compound  system  method  remark  quadrupole coupling C_Q of ¹⁷O [MHz]
glassy InGaZnO4  O atom (bonded to 2 Ga and 1 Zn; 2.95 Å from the defect) at an O vacancy (charge +2; the missing O was bonded to 2 Ga and 1 Zn; nearest metals Ga at 2.3 Å, Zn at 2.6 Å, Ga at 3.0 Å, Ga at 3.4 Å and Zn at 3.4 Å)  LAK on r2SCAN geometries  such values missed their lab check; a learned potential made the glass  5.37